Simulation summary

[r2SCAN+rVV10 with HSE06 band edges] magnesium selenide (100)/lithium hydroxide (001) interface: valence offset (film less substrate) = 2.64 eV, conduction offset (film less substrate) = -1.01 eV
[DFT-r2SCAN] amorphous Si0.6Zr0.4O1.71N0.19 on GaN (remark: a learned potential made the glass): insulator density = 3.388 g/cm³, insulator's optical permittivity = 3.120
[r2SCAN+rVV10] V(110) on La2O3(0001) (A-type sesquioxide structure): spacing = 1.17 Å
[r2SCAN+rVV10] Pnma Bi2S3(100) on I-42d CdSnP2(110): work of separation = 0.60 J/m², shortest distance across = 2.13 Å, interface dipole = -0.73 eV
[r2SCAN+rVV10] scandium trialuminide (111) deposited on hafnium disulfide (0001): shortest distance across = 2.57 Å, interface dipole = -0.80 eV
[DFT-r2SCAN] NiGe(010)/Ge(001) contact with Te dopant atoms on interfacial Ge sites, impurity sheet density 0.78×10¹⁴ cm⁻² (remark: an idealized interface; this method failed its lab check): segregation energy (from the interior of Ge) = -1.43 eV, segregation energy (from the interior of NiGe) = -0.56 eV
[r2SCAN+rVV10] Zr-terminated zirconium diboride (0001) covered by lithium (110): work of separation = 1.96 J/m², work of adhesion (at most twice the metal's surface energy) = 1.10 J/m², contact angle = 0 degrees, spacing = 2.77 Å
[r2SCAN with HSE06 band edges] titanium carbide on top of β-Ga₂O₃ (100) (remark: this method failed its lab check): electron barrier = 0.00 eV, hole barrier = 4.19 eV
[r2SCAN+rVV10 with HSE06 band edges] rubidium hexachlorostannate (111)/bismuth selenide (0001) interface: valence offset (film less substrate) = -2.08 eV
[DFT-r2SCAN] TaNi2Ga on BAs(001): interface energy = 0.89 J/m²
[r2SCAN+rVV10] cubic cadmium sulfide (110) deposited on cadmium silicon arsenide (101): work of separation = 0.71 J/m², shortest distance across = 2.26 Å, interface dipole = 0.43 eV
[DFT-r2SCAN] HfNi₂Si₂ on top of In₂AsP (001): interface energy = 0.53 J/m²
[r2SCAN with HSE06 band edges] AlFe on an amorphous alumina substrate (remark: a learned potential made the glass; doubtful): hole barrier = 4.73 eV
[r2SCAN+rVV10] molybdenum phosphide (101̄0) deposited on silver gallium selenide (110) (remark: this method failed a lab check: work of separation): work of separation = 0.57 J/m²
[a dielectric-dependent hybrid with spin–orbit coupling] SrHfₓGe₁₋ₓO₃ (x = 0.5)–PbZrₓTi₁₋ₓO₃ (x = 0.5) heterointerface (substrate: SrHf₀.₅Ge₀.₅O₃(001)) (remark: this method failed a lab check: barrier for electrons): electron barrier from the first layer into the second = -2.735 eV
[a dielectric-dependent hybrid with spin–orbit coupling] Ba₀.₅Sr₀.₅Hf₀.₂₅Ti₀.₇₅O₃–LaScₓIn₁₋ₓO₃ (x = 0.25) heterointerface (substrate: NdScO₃(001)): hole barrier from the first layer into the second = -0.015 eV, computed first layer's gap = 3.475 eV, computed second layer's gap = 5.517 eV